Simulation summary

compound & space group & case & theory & remark & result & experiment \\
\hline
Co$_3$PdNi$_3$ & R3, No. 146 & - & PET-OMat-S (machine-learned potential) & - & VRH shear modulus G 82.85 GPa; Young's modulus E in the Hill approximation 214.3 GPa; C11 314.5 GPa; C12 120.4 GPa; C13 87.91 GPa; C33 333.3 GPa & - \\
HgMgSeTe & R3m & - & PBE & doubtful & VRH shear modulus G 12.30 GPa; Young's modulus E in the Hill approximation 33.26 GPa; C11 56.60 GPa; C12 29.86 GPa; C13 25.30 GPa; C33 63.11 GPa & - \\
ordered PbZr$_{0.5}$Hf$_{0.5}$O$_3$ & R3m, No. 160 & - & SevenNet-l3i5 (machine-learned potential) & - & VRH shear modulus G 52.55 GPa; Young's modulus E in the Hill approximation 137.4 GPa; E − E(Cm) -1.28 meV atom⁻¹; Poisson's ratio from the Hill-averaged bulk and shear moduli 0.307; v$_L$ (polycrystal) 4.673 km/s; polycrystalline shear wave velocity 2.464 km/s & - \\
CaLa$_2$HfZn$_4$ & R$\bar{3}$m, No. 166 & - & MACE-MPA-0 (machine-learned potential) & - & VRH shear modulus G 19.42 GPa; Young's modulus E in the Hill approximation 51.61 GPa; C11 83.32 GPa; C12 40.68 GPa; C13 28.35 GPa; C33 91.68 GPa & - \\
Cd4Zn2S5Te & P3m1 & - & Stillinger-Weber (force field) & - & VRH shear modulus G 38.47 GPa; Young's modulus E in the Hill approximation 98.17 GPa; C11 134.8 GPa; C12 48.74 GPa; C13 41.72 GPa; C33 124.9 GPa & - \\
PtPdSi & P-43m & - & PET-OMat-S (machine-learned potential) & - & VRH shear modulus G 30.83 GPa; Young's modulus E in the Hill approximation 87.25 GPa; highest Gamma-point phonon wavenumber of the calculated cell 353.4 1/cm; energy difference ΔE with respect to the F$\bar{4}$3m ordered configuration 4.180 meV atom⁻¹; Poisson's ratio from the Hill-averaged bulk and shear moduli 0.415; v$_L$ (polycrystal) 4.279 km/s & - \\
TaWO$_4$ & P$\bar{4}$2$_1$m, No. 113 & - & PET-OMat-S (machine-learned potential) & doubtful: it relaxed to a cell whose proportions differ from the given one's by over 8% & VRH shear modulus G 77.78 GPa; Young's modulus E in the Hill approximation 207.1 GPa; C11 260.5 GPa; C12 185.0 GPa; C13 155.2 GPa; C33 336.0 GPa & - \\
Ir$_2$Co$_5$Ni & C2/m, No. 12 & - & MACE-MPA-0 (machine-learned potential) & - & VRH shear modulus G 129.6 GPa; Young's modulus E in the Hill approximation 328.9 GPa; Poisson's ratio from the Hill-averaged bulk and shear moduli 0.269; v$_L$ (polycrystal) 5.680 km/s; polycrystalline shear wave velocity 3.195 km/s; Θ$_D$ (elastic) 461.5 K & - \\
ordered Zr$_{0.5}$Hf$_{0.5}$N & P4/mmm, No. 123 & on the lattice of ZrTiN2 & MACE-MPA-0 (machine-learned potential) & - & VRH shear modulus G 162.4 GPa; Young's modulus E in the Hill approximation 428.6 GPa; C11 593.0 GPa; C12 359.5 GPa; C13 229.2 GPa; C33 750.4 GPa & - \\
ordered Mg$_{0.5}$Zn$_{0.5}$Ga$_2$O$_4$ & F$\bar{4}$3m, No. 216 & - & MACE-MPA-0 (machine-learned potential) & - & VRH shear modulus G 72.30 GPa; Young's modulus E in the Hill approximation 189.0 GPa; C11 222.2 GPa; C12 134.2 GPa; C44 100.8 GPa; Poisson's ratio from the Hill-averaged bulk and shear moduli 0.307 & - \\
rock salt indium mononitride & Fm$\bar{3}$m, No. 225 & - & r2SCAN & - & VRH shear modulus G 109.3 GPa; Young's modulus E in the Hill approximation 274.2 GPa; C11 293.2 GPa; C12 132.1 GPa; C44 134.2 GPa & - \\
graphite (carbon) & P6$_3$/mmc, No. 194 & - & rev-vdW-DF2 & - & VRH shear modulus G 117.5 GPa; Young's modulus E in the Hill approximation 282.9 GPa; E − E(R$\bar{3}$m, form 1) -5.71 meV atom⁻¹; Poisson's ratio from the Hill-averaged bulk and shear moduli 0.204 & shear modulus 9.7 GPa (graphite, polycrystal, 298 K, isotropic graphite, extrapolated to zero porosity), Young's modulus 1000 GPa (graphite, single crystal, whisker, tensile modulus along whisker axis), Poisson's ratio 0.31 (graphite, polycrystal, 298 K, isotropic graphite, extrapolated to zero porosity) \\
Ga$_3$As$_2$Bi & I$\bar{4}$m2, No. 119 & - & r2SCAN & - & VRH shear modulus G 36.22 GPa; Young's modulus E in the Hill approximation 90.29 GPa; C11 114.2 GPa; C12 22.42 GPa; C13 41.49 GPa; C33 95.06 GPa & - \\
β-mercury(II) sulfide & - & on the lattice of CdS & PET-OMat-S (machine-learned potential) & - & VRH shear modulus G 17.59 GPa; Young's modulus E in the Hill approximation 47.93 GPa; C11 70.64 GPa; C12 51.82 GPa; C44 26.71 GPa; Poisson's ratio from the Hill-averaged bulk and shear moduli 0.362 & unstrained HgS (cubic, F-43m): C11 81.3 GPa, C44 26.4 GPa; unstrained HgS (β, F-43m): C12 62.2 GPa (300 K) \\
YGaN$_2$ & P4/mmm, No. 123 & - & SevenNet-0 (machine-learned potential) & - & VRH shear modulus G 97.75 GPa; Young's modulus E in the Hill approximation 251.6 GPa; C11 313.8 GPa; C12 119.1 GPa; C13 136.0 GPa; C33 369.7 GPa & - \\
YGaAlN$_3$ & Cm, No. 8 & - & PET-OMAD-S (machine-learned potential) & - & VRH shear modulus G 66.53 GPa; Young's modulus E in the Hill approximation 175.4 GPa; highest Gamma-point phonon wavenumber of the calculated cell 728.5 1/cm; energy difference ΔE with respect to the Cc ordered configuration 1.980 meV atom⁻¹ & - \\
ordered Sc$_{0.5}$Ga$_{0.5}$N & P4/mmm, No. 123 & - & PET-OMat-S (machine-learned potential) & - & VRH shear modulus G 132.0 GPa; Young's modulus E in the Hill approximation 321.7 GPa; C11 404.5 GPa; C12 53.19 GPa; C13 122.7 GPa; C33 310.7 GPa & - \\
ordered GeS$_{0.5}$Se$_{0.5}$ & P4/mmm, No. 123 & - & PET-OMat-S (machine-learned potential) & - & VRH shear modulus G 34.34 GPa; Young's modulus E in the Hill approximation 88.32 GPa; C11 111.2 GPa; C12 70.35 GPa; C13 23.74 GPa; C33 160.5 GPa & - \\
HgZnSiS$_4$ & I$\bar{4}$, No. 82 & - & PET-OMAD-S (machine-learned potential) & - & VRH shear modulus G 20.23 GPa; Young's modulus E in the Hill approximation 51.75 GPa; C11 56.43 GPa; C12 23.09 GPa; C13 34.47 GPa; C33 57.20 GPa & - \\
InLiO & P4/mmm, No. 123 & - & SevenNet-l3i5 (machine-learned potential) & - & VRH shear modulus G 51.64 GPa; Young's modulus E in the Hill approximation 128.8 GPa; C11 174.4 GPa; C12 20.92 GPa; C13 25.66 GPa; C33 295.2 GPa & - \\
Zn2InAlO5 & P63/mmc & - & SevenNet-l3i5 (machine-learned potential) & - & VRH shear modulus G 52.45 GPa; Young's modulus E in the Hill approximation 141.4 GPa; C11 220.0 GPa; C12 121.3 GPa; C13 110.9 GPa; C33 267.7 GPa & - \\
ZnTaSb2 & R3m & - & PET-OMAD-S (machine-learned potential) & - & VRH shear modulus G 1.66 GPa; Young's modulus E in the Hill approximation 4.91 GPa; C11 48.31 GPa; C12 43.29 GPa; C13 56.74 GPa; C33 78.42 GPa & - \\
ordered Mg$_{0.5}$Hg$_{0.5}$Sn$_{0.5}$Ge$_{0.5}$O$_3$ & R3, No. 146 & - & SevenNet-l3i5 (machine-learned potential) & - & VRH shear modulus G 51.13 GPa; Young's modulus E in the Hill approximation 135.2 GPa; C11 265.6 GPa; C12 119.2 GPa; C13 63.48 GPa; C33 169.1 GPa & - \\
ordered Zr$_{0.2}$Ti$_{0.8}$N & R$\bar{3}$m, No. 166 & - & PET-OMAD-S (machine-learned potential) & - & VRH shear modulus G 153.9 GPa; Young's modulus E in the Hill approximation 385.9 GPa; C11 452.8 GPa; C12 144.6 GPa; C13 184.3 GPa; C33 416.3 GPa & - \\